Computed values

formula	case	method	remark	energy of the crystal that it was cut from relative to the bulk monoclinic (P21/c) phase [meV per cation]
substrate-free HfO2 film with a thickness of 5 cation layers, cut parallel to the (011) plane of the polar Pca21 crystal	bulk polarization along c, pristine surfaces	one-shot HSE06 on r2SCAN+rVV10 orbitals and geometries	not checked against measurements	71.9